According to HSE06 on r2SCAN geometries, Si migration by the interstitial mechanism in VN (space group P-6m2) (remark: not checked against measurements; a hybrid on so coarse a k-mesh is unreliable in a metal) has an activation energy for migration in three dimensions of 2.24 eV.
At the PBEsol on r2SCAN geometries level, Ir migration by the vacancy mechanism in ZrB2 (space group P6/mmm) (on Zr's site, paired with a vacancy of Zr) (remark: not checked against measurements; activation energies built on it missed their lab check) shows a barrier to migration parallel to the (001) plane of 5.02 eV, an upper-bound activation energy for migration in three dimensions of 7.40 eV and a highest transition-state energy among the impurity hops, referenced to the ground-state impurity–vacancy complex of 3.05 eV.
According to DD-r2SCAN, B migration by the interstitial mechanism in zinc-blende ZnS (space group F-43m) (path: the lowest for long-range travel, charge +3) (remark: not checked against measurements) has a migration energy barrier of 1.26 eV.
At the RPBE on r2SCAN geometries level, vacancy-assisted rhenium migration in tetragonal WSi<sub>2</sub> (tungsten silicide) (space group I4/mmm, No. 139) (W-site substitutional–vacancy pair, vacancy also on the W site) (remark: not checked against measurements; a structure wasn't relaxed in its final electronic state; an upper bound; activation energies built on it missed their lab check) shows a barrier to migration parallel to the (001) plane of 6.55 eV, an upper-bound activation energy for migration in three dimensions of 9.10 eV and a highest transition-state energy among the impurity hops, referenced to the ground-state impurity–vacancy complex of 6.16 eV.